Sn_As in As₂O₃ (space group C2) (1 in 12) was studied in DFT (LDA) (remark: doubtful: it includes the strain energy of another functional's geometry), where its substitution energy E_sub equals 0.7 eV. Within DFT-HSE06, Ag_Cu in Ca₄Cu (space group Cc) (1 in 6) is found to have a substitution energy E_sub of -0.5 eV. Within DFT (LDA), Bi_Zr (next to 6 Te) in Zr₃Se₂Te₄ (space group P3̄m1) (1 in 12) (remark: doubtful: it includes the strain energy of another functional's geometry) is found to have a substitution energy E_sub of 3.4 eV. Within DFT (LDA), Cl_P in CdGeP₂ chalcopyrite (1 in 16) (remark: doubtful: it includes the strain energy of another functional's geometry) is found to have a substitution energy E_sub of 0.1 eV. Within DFT-r2SCAN, a rubidium atom occupying a potassium lattice site in defect pyrochlore KNbO₃ (1 in every 8 substituted) is found to have a substitution energy E_sub of 0.2 eV. Within DFT-r2SCAN, Au_Pd in LaPd (space group Pnma) (1 in 16) is found to have a substitution energy E_sub of -0.1 eV. Ga_Ru in RuB₂ (space group Pmmn) (1 in 8) was studied in r2SCAN+SOC, where its substitution energy E_sub equals 3.5 eV. Within DFT-r2SCAN, Bi substituting for Zn (site 2 of 3) in Zn3Mo2O9 (space group P21/m) (1 in 6) is found to have a substitution energy E_sub of 2.8 eV.